Computed values

rSCAN predicts that Ta5NbC6 (P-62m) (remark: doubtful: it includes the strain energy of another functional's geometry) has an E$_f$ of -0.25 eV/atom.

RPA@r2SCAN gives V$_2$WB$_6$ (R$\bar{3}$m, #166) an E$_f$ of -0.51 eV/atom.

PBEsol predicts that Sc$_3$In$_3$BN$_7$ (R3m, #160) has an E$_f$ of -0.54 eV/atom.

BEEF-vdW gives Ti2Pd2Ni2InAl (P-4m2) an E$_f$ of -0.52 eV/atom.